Simulation summary

Calculations on C on Si's site near the interface of SiO2 on the polar faces of 4H-SiC (2.1 Å into the amorphous SiO2 from interface 1, the Si face, (0001), of 4H-SiC against SiO2, at a site bonded to 4 O) with HISS (remark: one site in one model; one charge is only metastable; includes a wider rearrangement of the stack; the same calculation in HSE06 missed its lab check) yield an ε(+1/0) − E_VBM, 4H-SiC of -1.06 eV.